| compound | system | theory | remark | result |
|---|---|---|---|---|
| amorphous In-Ga-Zn oxide (In:Ga:Zn = 1:1:2) | O atom (bonded to 1 In, 1 Ga and 1 Zn; 2.75 Å from the defect) at interstitial H (charge +1; as a hydroxyl; nearest metals Zn at 2.3 Å, Zn at 2.4 Å, Ga at 2.8 Å, Zn at 3.1 Å and Ga at 3.2 Å) | LAK on r2SCAN geometries | such values missed their lab check; a learned potential made the glass | ¹⁷O quadrupolar coupling constant C_Q 5.22 MHz |
| amorphous In-Ga oxide (In:Ga = 3:1) | O atom (bonded to 2 In and 2 Ga; 3.30 Å from the defect) at interstitial H (charge +1; as a hydroxyl; nearest metals Ga at 2.5 Å, In at 2.6 Å, In at 2.9 Å, In at 3.0 Å and In at 3.1 Å) | LAK on r2SCAN geometries | such values missed their lab check; a learned potential made the glass | ¹⁷O quadrupolar coupling constant C_Q -3.56 MHz |
| In-Ga-O in the amorphous phase (In:Ga at. ratio 2:1) | O atom (bonded to 2 In and 2 Ga; to 1 In and 2 Ga without the defect; 2.55 Å from the defect) at an O vacancy holding two H (charge 0; as two H on metals; the missing O was bonded to 2 In and 2 Ga; nearest metals Ga at 2.0 Å, Ga at 2.0 Å, In at 2.6 Å, In at 2.6 Å and Ga at 3.5 Å) | r²SCAN | such values missed their lab check; a learned potential made the glass | ¹⁷O quadrupolar coupling constant C_Q 2.18 MHz; electric field gradient asymmetry parameter 0.85 |
| a-InGaZnO (In:Ga:Zn = 1:4:1) | O atom (bonded to 2 Ga and 1 Zn; 3.23 Å from the defect) at an O vacancy (charge +2; the missing O was bonded to 2 Ga and 1 Zn; nearest metals Ga at 2.3 Å, Zn at 2.4 Å, Ga at 2.6 Å, Ga at 3.5 Å and Ga at 3.6 Å) | r²SCAN | such values missed their lab check; a learned potential made the glass | ¹⁷O quadrupolar coupling constant C_Q 5.82 MHz; electric field gradient asymmetry parameter 0.83 |
| a-InGaZnO (In:Ga:Zn = 3:1:1) | O atom (bonded to 3 In and 1 Zn; 2.53 Å from the defect) at an O vacancy holding one H (charge +1; as H on metal; the missing O was bonded to 4 In; nearest metals In at 2.1 Å, In at 2.3 Å, In at 2.3 Å, In at 2.5 Å and In at 3.1 Å) | r²SCAN | such values missed their lab check; a learned potential made the glass; the sign means little, as η is near 1 | ¹⁷O quadrupolar coupling constant C_Q -1.46 MHz; electric field gradient asymmetry parameter 0.98 |
| Ga-Zn-O in the amorphous phase (Ga:Zn at. ratio 1:5) | O atom (bonded to 1 Ga and 2 Zn; 3.72 Å from the defect) at an O vacancy (charge +2; the missing O was bonded to 1 Ga and 3 Zn; nearest metals Zn at 2.0 Å, Zn at 2.4 Å, Zn at 2.6 Å, Ga at 2.6 Å and Zn at 3.0 Å) | HSE06 on r2SCAN geometries | such values missed their lab check; a learned potential made the glass | ¹⁷O quadrupolar coupling constant C_Q 3.69 MHz |
| In-Zn-O in the amorphous phase (In:Zn at. ratio 1:5) | O atom (bonded to 2 In and 1 Zn; to 2 In and 2 Zn without the defect; 2.43 Å from the defect) at an O vacancy holding two H (charge 0; as two H on metals; the missing O was bonded to 2 In and 2 Zn; nearest metals Zn at 1.9 Å, In at 2.2 Å, In at 2.5 Å, Zn at 2.7 Å and Zn at 3.6 Å) | HSE06 on r2SCAN geometries | such values missed their lab check; a learned potential made the glass | ¹⁷O quadrupolar coupling constant C_Q 4.75 MHz |
| amorphous In-Zn oxide (In:Zn = 5:1) | O atom (bonded to 4 In; 2.87 Å from the defect) at an O vacancy (charge +2; the missing O was bonded to 3 In; nearest metals In at 2.3 Å, In at 2.5 Å, In at 2.8 Å, In at 3.2 Å and In at 3.2 Å) | r²SCAN | such values missed their lab check; a learned potential made the glass | ¹⁷O quadrupolar coupling constant C_Q 2.26 MHz; electric field gradient asymmetry parameter 0.46 |
| Ga-Zn-O in the amorphous phase (Ga:Zn at. ratio 2:1) | O atom (bonded to 2 Ga and 2 Zn; 3.64 Å from the defect) at interstitial H (charge -1; as H on metal; nearest metals Ga at 1.6 Å, Zn at 2.1 Å, Zn at 2.8 Å, Ga at 2.9 Å and Zn at 3.5 Å) | r²SCAN | such values missed their lab check; a learned potential made the glass; usually not the lowest form at this charge; includes a lasting rearrangement of the glass | ¹⁷O quadrupolar coupling constant C_Q 3.13 MHz; electric field gradient asymmetry parameter 0.79 |
| low-density amorphous structure of InGaZnO₄ at 5.24 grams per cubic centimetre | O atom (bonded to 1 Ga and 3 Zn; 2.73 Å from the defect) at interstitial H (charge +1; as a hydroxyl; nearest metals Zn at 2.4 Å, Zn at 2.4 Å, Zn at 2.7 Å, In at 2.8 Å and Ga at 2.9 Å) | HSE06 on r2SCAN geometries | such values missed their lab check; a learned potential made the glass; includes a lasting rearrangement of the glass | ¹⁷O quadrupolar coupling constant C_Q -2.53 MHz |
| amorphous In-Ga-Zn oxide (In:Ga:Zn = 2:3:1) | O atom (bonded to 2 Ga and 1 Zn at 1.82 to 2.04 Å), defect-free, quenched sample 6 | r²SCAN | such values missed their lab check; a learned potential made the glass | ¹⁷O quadrupolar coupling constant C_Q 5.54 MHz; electric field gradient asymmetry parameter 0.15 |
| In-Ga-O in the amorphous phase (In:Ga at. ratio 1:1) | O atom (bonded to 1 In and 2 Ga; 3.66 Å from the defect) at an O vacancy (charge 0; the missing O was bonded to 1 In and 2 Ga; nearest metals In at 1.5 Å, Ga at 1.8 Å, Ga at 2.5 Å, Ga at 3.0 Å and Ga at 3.6 Å) | HSE06 on r2SCAN geometries | such values missed their lab check; a learned potential made the glass | ¹⁷O quadrupolar coupling constant C_Q 5.29 MHz |
| amorphous In-Ga-Zn oxide (In:Ga:Zn = 1:3:6) | O atom (bonded to 1 Ga and 3 Zn; 3.05 Å from the defect) at interstitial H (charge +1; as a hydroxyl; nearest metals Zn at 2.3 Å, Zn at 2.4 Å, Zn at 2.5 Å, Ga at 2.8 Å and Zn at 2.8 Å) | HSE06 on r2SCAN geometries | such values missed their lab check; a learned potential made the glass | ¹⁷O quadrupolar coupling constant C_Q 2.80 MHz |
| amorphous Ga-Zn oxide (Ga:Zn = 1:1) | O atom (bonded to 1 Ga and 2 Zn; to 1 Ga and 3 Zn without the defect; 2.81 Å from the defect) at an O vacancy (charge 0; the missing O was bonded to 2 Ga and 1 Zn; nearest metals Zn at 1.4 Å, Ga at 1.7 Å, Ga at 3.0 Å, Ga at 3.1 Å and Ga at 3.4 Å) | r²SCAN | such values missed their lab check; a learned potential made the glass | ¹⁷O quadrupolar coupling constant C_Q -2.90 MHz; electric field gradient asymmetry parameter 0.81 |
| amorphous In-Ga-Zn oxide (In:Ga:Zn = 10:1:1) | O atom (bonded to 4 In; 2.60 Å from the defect) at interstitial H (charge +1; as a hydroxyl; nearest metals Ga at 2.4 Å, In at 2.6 Å, In at 2.8 Å, In at 2.9 Å and Zn at 3.2 Å) | r²SCAN | such values missed their lab check; a learned potential made the glass; includes a lasting rearrangement of the glass | ¹⁷O quadrupolar coupling constant C_Q -1.31 MHz; electric field gradient asymmetry parameter 0.80 |
| a-InGaZnO (In:Ga:Zn = 5:1:3) | O atom (bonded to 3 In and 1 Zn; 3.36 Å from the defect) at an O vacancy holding one H (charge -1; as H on metal; the missing O was bonded to 4 In; nearest metals In at 1.7 Å, In at 1.8 Å, In at 2.2 Å, In at 2.4 Å and Zn at 3.2 Å) | r²SCAN | such values missed their lab check; a learned potential made the glass; it may ionize in a larger cell; metals trap two of the electrons, and in HSE06 such forms are almost never as stable as charge +1 | ¹⁷O quadrupolar coupling constant C_Q 1.32 MHz; electric field gradient asymmetry parameter 0.57 |